anti-NiAs-type NbN, (10-10)-oriented surface
functional: r2SCAN meta-GGA
γ_surf: 2.47 J/m2

InN [R3m], (10-11)-oriented surface
functional: r2SCAN meta-GGA
γ_surf: 1.77 J/m2

Ga2Al2Sb3As [P-4m2], (114) surface
functional: r2SCAN meta-GGA
γ_surf: 0.62 J/m2

Hf3C2 [P-3m1], (10-13)-oriented surface
functional: r2SCAN+D4
γ_surf: 2.14 J/m2

CsZnGaTe3 [C2/c], (1 1 -1)-oriented surface
functional: r2SCAN meta-GGA
γ_surf: 0.24 J/m2

ordered CdSe0.8S0.2 [P3m1], (10-10)-oriented surface
functional: r2SCAN+rVV10
γ_surf: 0.45 J/m2

Sc3Ru4Sn [P4/mmm], (1 0 3)-oriented surface
functional: r2SCAN meta-GGA
γ_surf: 1.98 J/m2

Mg4GeP4 [P-43m], (3 1 0)-oriented surface
functional: r2SCAN meta-GGA
γ_surf: 0.54 J/m2